Calculated properties

Within HSE06 + SOC, conduction electrons in KCa4(BO3)3 (Ama2) is found to have a Seebeck coefficient at 900 K and a carrier concentration of 1e+18 cm⁻³ of -559 μV K⁻¹, a Seebeck coefficient at 900 K and a carrier concentration of 1e+19 cm⁻³ of -362 μV K⁻¹, a Seebeck coefficient at 900 K and a carrier concentration of 1e+20 cm⁻³ of -179 μV K⁻¹ and a Seebeck coefficient at 900 K and a carrier concentration of 1e+21 cm⁻³ of -58 μV K⁻¹.
neodymium disilicate (P21/c) was studied in HSE06, where its clamped-ion dielectric permittivity ε(∞) equals 3.33, its refractive index equals 1.82, its birefringence Δn equals 0.033, its sub-gap reflectivity R equals 0.085 and its electronic polarizability α_e equals 14.3 Å³ per formula unit.